RhSi (space group Pnma), dissolved Pd, rich limits set by the pure elements or spontaneous vacancies, ignoring other compounds by optB86b-vdW on r2SCAN geometries (remark: the same calculation in r2SCAN missed its lab check; this route is in doubt) -> equilibrium activation energy of diffusion by Rh vacancies, from its most stable site (Rh-rich) 5.45 eV, equilibrium activation energy of diffusion by Rh vacancies, from its most stable site (Si-rich) 3.89 eV